Simulation summary

PW91 gives tetragonal ordered Ga0.5Al0.5N (P4/mmm) a minimum optical phonon frequency ω_min at the Γ point (imaginary modes negative) of 228.3 cm^-1.
PET-MAD-S 1.6 (machine-learned potential) gives rhombohedral BiNaSe2 (R-3m) a minimum optical phonon frequency ω_min at the Γ point (imaginary modes negative) of 65.83 cm^-1.
GGA-PBEsol gives beta-MoSi2 a minimum optical phonon frequency ω_min at the Γ point (imaginary modes negative) of 192.9 cm^-1.
GGA-PBEsol gives a free-standing 2D crystal of ordered In0.5Ga0.5S (biaxial in-plane strain ε = -1%) a minimum optical phonon frequency ω_min at the Γ point (imaginary modes negative) of 53.78 cm^-1.
MACE-MPA-0 (machine-learned potential) predicts that rhombohedral Ge2SnTiO6 (R3m) has a minimum optical phonon frequency ω_min at the Γ point (imaginary modes negative) of -25.51 cm^-1.
GGA-PBEsol gives RbMgF3 (Pm-3m) (on the lattice of CsMgF3) a minimum optical phonon frequency ω_min at the Γ point (imaginary modes negative) of 119.0 cm^-1, an average high-frequency dielectric constant of 2.180, a static refractive index n(0) averaged over directions of 1.477 and a linear birefringence (e-ray index minus o-ray index) of 0.000.
MACE-MPA-0 (machine-learned potential) gives Nb8Al2C3N3 (P-3m1) a minimum optical phonon frequency ω_min at the Γ point (imaginary modes negative) of 46.44 cm^-1.
DFT-LDA predicts that trigonal LiBSe2 (P3m1) has a minimum optical phonon frequency ω_min at the Γ point (imaginary modes negative) of 61.58 cm^-1.
GGA-PBE gives InGaSTe (Pm) a minimum optical phonon frequency ω_min at the Γ point (imaginary modes negative) of 41.01 cm^-1.
DFT-LDA gives rhombohedral In3GaAs2Bi2 (R3m) a minimum optical phonon frequency ω_min at the Γ point (imaginary modes negative) of 22.79 cm^-1.
optB88-vdW predicts that hexagonal ordered Ge0.25Si0.75 (P-6m2) (under biaxial strain of +1.5% in the (11-20) plane) has a minimum optical phonon frequency ω_min at the Γ point (imaginary modes negative) of 68.43 cm^-1.
GGA-PBEsol gives trigonal AlGa2N3 (P3m1) a minimum optical phonon frequency ω_min at the Γ point (imaginary modes negative) of 121.5 cm^-1, an average high-frequency dielectric constant of 5.403, a static refractive index n(0) averaged over directions of 2.324 and a linear birefringence (e-ray index minus o-ray index) of -0.006.